At the r²SCAN+rVV10 level, the reaction C6H6O3P* + H* → C6H6 + HO3P* at a full inhibitor layer of phenylphosphonic acid (bound by PhPO3H2 + OH* → PC6H5O3* + H* + H2O; 3.3 per nm²) on amorphous HfO2 film surface with an areal OH density of 6.7/nm² (simulation cell cross-section 1.19 nm²) (remark: one patch of a glass that a learned potential made) shows a d_TS(H–C) of the bond formed in the reaction of 1.10 Å, a P–C separation at the saddle point for the bond that breaks of 2.34 Å, an O–H separation at the saddle point for the bond that breaks of 2.01 Å, a lower bound on the imaginary frequency of the transition state of 87 cm⁻¹ and a zero-point vibrational energy correction to the reaction barrier of -0.03 eV.